Calculated properties

InGaZnO4 in non-crystalline form, reaction Ga-O + CH3OH → Ga-OCH3 + H-O of one molecule with one Ga-O bond, at one 1.84 Å bond picked for a low product, with the attacked Ga bonded to 4 O, and the leaving O to 2 Ga and 1 Zn at angles of 111° and 123° to the bond by r2SCAN+rVV10 (remark: this method missed its lab check on reaction energies; a learned potential made the glass; other bonds change too; the search is unsure in glasses with a metal) => free energy of reaction (each gas at 1 bar, 25 °C) 0.59 eV, free energy of reaction (each gas at 1 bar, 400 °C) 1.35 eV, free energy of reaction (each gas at 1 bar, 900 °C) 2.32 eV
Si(001)-(2×1):H surface (termination intact outside the sites involved), band of the Si-Cl stretch of Cl bonded to Si (one mode per cell) at the reacting site before the step Cl* + H* → HCl(g) (with one atom from each of two neighbouring top atoms that aren't dimerised (SiH-Cl and SiH-H); each site atom also has an outer H), 2.4 nm² cell by r2SCAN+rVV10 => harmonic wavenumber 533 cm-1, harmonic wavenumber with D in place of H 525 cm-1
fluorinated monoclinic HfO2(-111), with 18.3 F per nm², reaction Hf(OiPr)3* + F* → Hf vacancy + HfF(OiPr)3(g) at a top Hf atom (originally bonded to 6 F; already out on the surface, 6.3 Å from its lattice site), in a rebuilt form of the surface, 1.31 nm² cell by r2SCAN+rVV10 (remark: not checked against measurements; includes a rearrangement of the surface; the surface has many rebuilt forms, and lower ones may exist; the surface is metastable, as it has a lower form) => desorption energy of the etch product 3.79 eV
tetragonal SrTiO3, point defect Co_Ti, charge -1, spin 2, about C1 symmetry, nucleus: Ti with 6 O at 1.87 to 2.06 Å, 3.88 Å from the atom with the most spin by PBEsol on HSE06 geometries (remark: hardly checked against measurements for such a metal; the ground state is unsure; some of the distortion may be the host's own) => isotropic ⁴⁷Ti hyperfine coupling a -1.65 MHz, axial ⁴⁷Ti hyperfine coupling b (A∥ = a + 2b) -0.30 MHz
amorphous indium gallium oxide with an atomic In:Ga ratio of 2:1, O atom (bonded to 3 In and 1 Ga; 2.91 Å from the defect) at interstitial H (charge -1; as H on metal; nearest metals Ga at 1.7 Å, In at 1.9 Å, Ga at 3.0 Å, In at 3.2 Å and In at 3.4 Å) by DFT (r2SCAN) (remark: such values missed their lab check; a learned potential made the glass; the structure isn't a minimum in HSE06; usually not the lowest form at this charge) => quadrupole coupling C_Q of ¹⁷O -1.88 MHz, field-gradient asymmetry η 0.82
TiO2(101) (anatase, clean surface), Cl atom (bonded to Ti, and to Ti of the surface; one of 3 alike) of intact adsorbed TiCl4, coverage 0.86 per nm² by HSE06 ΔSCF on r2SCAN+rVV10 geometries (remark: not checked against measurements) => core-level Cl 2p3/2 binding-energy shift (relative to Cl bonded to Ti in gaseous TiCl4) -2.30 eV
product complex of the gas-phase abstraction Cu(iPr-amd) + O → Cu(CH3CH(CH3)NC(CH3)NC(CH3)CH3) + OH, triplet; iPr-amd: N,N'-diisopropylacetamidinate by ωB97X-D3(BJ) => entropy at 298 K and 1 bar relative to the separated reactants -103.4 J/(mol K), Cu-O distance (additional bond between the two reactants) 1.78 Å, Cu-O Mayer bond order (additional bond between the two reactants) 1.06, total Hirshfeld charge on the first reactant's atoms 0.49 e, net spin population on the first reactant's atoms 1.85
pristine wurtzite ZnO(10-10), Si atom (in Cl2Si; bonded to 2 Cl, and to 2 O of the surface) of the adsorbed product of the step SiCl3* → SiCl2* + Cl* (earlier: Si2Cl6 dissociates at its bond to SiCl3; SiCl3 = trichlorosilyl), coverage 0.75 per nm² by r2SCAN+rVV10 (remark: the product may have lower forms) => shortest bond length Si-Cl 2.06 Å, longest bond length Si-Cl 2.09 Å, shortest bond length Si-O (to the surface) 1.58 Å, longest bond length Si-O (to the surface) 1.63 Å, height above the adsorbate-free surface's top heavy atom 1.2 Å
one Si atom on unsupported monolayer graphene containing a six-atom ring vacancy with substitutional O at its 6 edge sites by rev-vdW-DF2 on r2SCAN+rVV10 geometries (remark: barely checked against measurements) => binding energy (at its deepest site, against the free atom, positive if bound) 2.78 eV
aluminum (100) surface, bare before adsorption, with 6.3 × 10¹⁴ Br atoms/cm² adsorbed, 1.27 nm² cell by r2SCAN+rVV10 (remark: a rebuilt layer, which a real surface needn't reach; from a provisional projection) => mean Br-Al ICOHP (added Br bonded to 2 Al) -3.58 eV, mean Br-Al bond order ICOBI (added Br bonded to 2 Al) 0.51
α-cristobalite SiO2(101) surface with 4.9 single silanol groups per nm², band of the O-H stretch of OH bonded to Ru and Si (one mode per cell) at the reacting site before the step O-Ru(C5H5)* + H2O + H2O → O-Ru(OH)* + CpH + H2O (earlier: RuCp2 binds at O-H and loses Cp as CpH), 1.6 nm² cell by DFT (PBEsol) => mean length of the stretching bonds 0.973 Å
an O vacancy with added 2 F near the interface of amorphous HfO2 on amorphous SiO2, 5.5 Å into the amorphous SiO2 from interface 1 by HISS (remark: one site in one model; not checked against measurements) => passivation reaction energy (negative if exothermic) exchanging atoms with F2 molecules (Fermi level at mid-gap of amorphous HfO2) -8.24 eV, passivation reaction energy (negative if exothermic) from 2 HF, releasing H2 (Fermi level at mid-gap of amorphous HfO2) -2.16 eV
hexafluorobutadiene adsorbed on bare MgO(100), coverage 0.71 per nm², intact by rev-vdW-DF2//r2SCAN+rVV10 (remark: not checked against measurements; at best metastable, as a reacted form is lower in r2SCAN+rVV10) => adsorption energy (negative if bound) -0.77 eV
InAs (F-43m, cubic), in shear on (111) along [1-10], other stresses relaxed by DFT (r2SCAN) => true shear stress (at 21% shear strain) 3.76 GPa, true shear stress (at 24.5% shear strain) 4.07 GPa, true shear stress (at 28% shear strain) 4.28 GPa, true shear stress (at 31.5% shear strain) 4.40 GPa, true shear stress (at 35% shear strain) 4.36 GPa, true shear stress (at 38.5% shear strain) 4.07 GPa
*HCHO → *HCO + *H over Rh(100) by RPBE//rev-vdW-DF2 (remark: not checked against measurements) => reaction energy (each species adsorbed separately) -0.56 eV
a single Si adatom on bare RuO2(110) by rev-vdW-DF2 => distance to the nearest O atom (at the easiest hop's saddle) 1.63 Å, height above the clean surface's outermost atom (at the easiest hop's saddle) 0.68 Å, Bader charge (at the easiest hop's saddle) 1.42 e, magnitude of its Hirshfeld spin moment (at the easiest hop's saddle) 0.00 μB
InAl3As4 (P-43m, cubic), point defect Pb_Al, an ordered alloy by DFT (r2SCAN) => Bader charge of the Pb atom (defect charge +1) 0.63 e, Bader charge of the Pb atom (defect charge 0) 0.61 e, Bader charge of the Pb atom (defect charge -1) 0.61 e
Ni2Si (Pnma), Co2Si-type structure, axes b < a < c, in shear on (010) along [001], other stresses relaxed by DFT (r2SCAN) (remark: not checked against measurements) => engineering shear strain at the peak stress 17.5 %
HCHO(ads) → CH2(ads) + O(ads) on acetylacetonate-covered Mo(110) (2.3 ligands/nm²), 1.75 nm² cell, acac: acetylacetonate by harmonic transition-state theory on rev-vdW-DF2 (remark: this method missed its lab check on clean surfaces' barriers; the layer has a lower arrangement that the search missed; any barrier to entering the layer is left out) => log10 of the reaction probability per collision from the gas (300 °C, if the layer doesn't block it) 0.0
substrate-free HfO2 film 6 cation layers thick, cut parallel to the (111) plane of the monoclinic P21/c crystal, bare, doped with 2 Al for Hf and 1 O vacancy per 49 Å² cell, dopants in the outermost cation layer by r2SCAN+rVV10 (remark: not checked against measurements; the k-mesh can miss a band edge) => ionisation energy (face near the dopants) 7.31 eV, ionisation energy (far face) 7.06 eV, electron affinity (face near the dopants) 2.92 eV, electron affinity (far face) 2.67 eV, computed band gap (counting any surface states) 4.39 eV
the reaction WH2Cp2* + H* → WH2(Cp)* + CpH* on W(110) by optB88-vdW//rev-vdW-DF2 (remark: the same calculation in rev-vdW-DF2 missed its lab check; an adsorbate's ring lies on the surface, and has nearly left its metal; the saddle is only one stage's, and another may be higher; the barrier may be far too high, as the path may not begin at the reactant's lowest pose; DFT didn't follow the whole path) => activation barrier from the separately adsorbed reactants 1.26 eV
amorphous InGaZnO_x (In/Ga/Zn molar ratio 1/3/2), Zn atom (bonded to 4 O; 3.08 Å from the defect) at interstitial H (charge +1; as a hydroxyl; nearest metals Ga at 2.4 Å, Zn at 2.6 Å, Ga at 2.7 Å, Ga at 2.9 Å and Zn at 3.0 Å) by DFT (r2SCAN) (remark: not checked against measurements; a learned potential made the glass; without the cell's charged background, about 0.2 eV higher per unit of positive charge; with the core hole its sign may differ) => initial-state Zn 1s binding-energy shift (relative to its element's mean in the defect-free film) -0.48 eV, initial-state Zn 1s binding-energy shift (relative to the same atom without the defect) 0.02 eV
monoclinic Ga2O3, Ge_Ga–Fe_Ga, charge +1, spin 5/2, on the Ga site with 4 O at a mean 1.84 Å and the Ga site with 6 O at a mean 2.00 Å, about C1 symmetry, nucleus: O with 3 Ga at 1.87 to 2.09 Å and 1 Fe at 2.05 Å, 2.05 Å from the atom with the most spin by r2SCAN on HSE06 geometries (remark: in a test radical the isotropic part was over 25% off the all-electron value) => isotropic ¹⁷O hyperfine coupling a -11.4 MHz, axial ¹⁷O hyperfine coupling b (A∥ = a + 2b) -3.01 MHz
gas-phase ion-pair formation e⁻ + Pt(CO)3(PMe3) → Pt(CO)3⁻ + PMe3⁺ + e⁻ by B2GP-PLYP-D3(BJ)//ωB97X-D3(BJ) (remark: not checked against measurements) => thermochemical threshold energy at 0 K 7.80 eV